DFT results

We ran DFT (r2SCAN) on rock-salt CrN in Fm-3m and found that its 1D u$_{rms}$(Cr) at 298 K is 0.051 angstrom and its 1D u$_{rms}$(N) at 298 K is 0.058 angstrom.
When LiLa2IrO6 in P21/c is calculated with DFT (r2SCAN), the 1D u$_{rms}$(Li) at 298 K is 0.117 angstrom, the 1D u$_{rms}$(La) at 298 K is 0.080 angstrom, the 1D u$_{rms}$(Ir) at 298 K is 0.061 angstrom and the 1D u$_{rms}$(O) at 298 K is 0.089 angstrom.
When cubic tin tungstate is calculated with DFT (r2SCAN), the 1D u$_{rms}$(Sn) at 298 K is 0.114 angstrom, the 1D u$_{rms}$(W) at 298 K is 0.103 angstrom and the 1D u$_{rms}$(O) at 298 K is 0.155 angstrom.
When GdNHBr in No. 186 is calculated with r2SCAN+rVV10, the 1D u$_{rms}$(Gd) at 298 K is 0.089 angstrom, the 1D u$_{rms}$(N) at 298 K is 0.092 angstrom, the 1D u$_{rms}$(H) at 298 K is 0.176 angstrom and the 1D u$_{rms}$(Br) at 298 K is 0.105 angstrom.
When Cd4BeS5 in I-4 is calculated with DFT (r2SCAN), the 1D u$_{rms}$(Cd) at 298 K is 0.122 angstrom, the 1D u$_{rms}$(Be) at 298 K is 0.106 angstrom and the 1D u$_{rms}$(S) at 298 K is 0.105 angstrom.
We ran r2SCAN+rVV10 on AuAgBaGeSe$_{4}$ in No. 5 and found that its 1D u$_{rms}$(Ag) at 298 K is 0.180 angstrom, its 1D u$_{rms}$(Ba) at 298 K is 0.133 angstrom, its 1D u$_{rms}$(Au) at 298 K is 0.149 angstrom, its 1D u$_{rms}$(Ge) at 298 K is 0.112 angstrom and its 1D u$_{rms}$(Se) at 298 K is 0.128 angstrom.
When AlScAg$_{2}$Se$_{4}$ in No. 31 is calculated with r2SCAN+rVV10, the 1D u$_{rms}$(Ag) at 298 K is 0.210 angstrom, the 1D u$_{rms}$(Sc) at 298 K is 0.143 angstrom, the 1D u$_{rms}$(Al) at 298 K is 0.134 angstrom and the 1D u$_{rms}$(Se) at 298 K is 0.150 angstrom.
When AsP$_{5}$ in No. 8 is calculated with r2SCAN+rVV10, the 1D u$_{rms}$(As) at 298 K is 0.101 angstrom and the 1D u$_{rms}$(P) at 298 K is 0.103 angstrom.
When CuAg$_{5}$F$_{8}$ in No. 82 is calculated with DFT (r2SCAN), the 1D u$_{rms}$(Ag) at 298 K is 0.153 angstrom, the 1D u$_{rms}$(Cu) at 298 K is 0.129 angstrom and the 1D u$_{rms}$(F) at 298 K is 0.164 angstrom.
When SiSeS in Ima2 is calculated with r2SCAN+rVV10, the 1D u$_{rms}$(Si) at 298 K is 0.130 angstrom, the 1D u$_{rms}$(Se) at 298 K is 0.152 angstrom and the 1D u$_{rms}$(S) at 298 K is 0.145 angstrom.
We ran r2SCAN+rVV10 on VRbP$_{2}$S$_{7}$ in No. 5 and found that its 1D u$_{rms}$(Rb) at 298 K is 0.202 angstrom, its 1D u$_{rms}$(V) at 298 K is 0.116 angstrom, its 1D u$_{rms}$(P) at 298 K is 0.110 angstrom and its 1D u$_{rms}$(S) at 298 K is 0.135 angstrom.
When zinc silicon arsenide (ZnSiAs$_{2}$) in No. 160 is calculated with DFT (r2SCAN), the 1D u$_{rms}$(Zn) at 298 K is 0.116 angstrom, the 1D u$_{rms}$(Si) at 298 K is 0.093 angstrom and the 1D u$_{rms}$(As) at 298 K is 0.096 angstrom.
We ran r2SCAN+U on WFeMn$_{2}$O$_{6}$ in No. 1 and found that its 1D u$_{rms}$(Mn) at 298 K is 0.089 angstrom, its 1D u$_{rms}$(Fe) at 298 K is 0.079 angstrom, its 1D u$_{rms}$(W) at 298 K is 0.064 angstrom and its 1D u$_{rms}$(O) at 298 K is 0.086 angstrom.
We ran DFT (r2SCAN) on SrAg2SnS4 in I222 and found that its 1D u$_{rms}$(Ag) at 298 K is 0.159 angstrom, its 1D u$_{rms}$(Sr) at 298 K is 0.141 angstrom, its 1D u$_{rms}$(Sn) at 298 K is 0.106 angstrom and its 1D u$_{rms}$(S) at 298 K is 0.122 angstrom.
When V$_{2}$AgO$_{6}$ in No. 2 is calculated with DFT (r2SCAN), the 1D u$_{rms}$(Ag) at 298 K is 0.081 angstrom, the 1D u$_{rms}$(V) at 298 K is 0.069 angstrom and the 1D u$_{rms}$(O) at 298 K is 0.090 angstrom.
When InZnGeAs$_{3}$ in No. 8 is calculated with r2SCAN+rVV10, the 1D u$_{rms}$(Zn) at 298 K is 0.113 angstrom, the 1D u$_{rms}$(In) at 298 K is 0.108 angstrom, the 1D u$_{rms}$(Ge) at 298 K is 0.094 angstrom and the 1D u$_{rms}$(As) at 298 K is 0.097 angstrom.